{"compound": "RbC8", "space_group": "Fddd", "method": "GGA-PBE", "atomic volume [A^3/atom]": 13.5}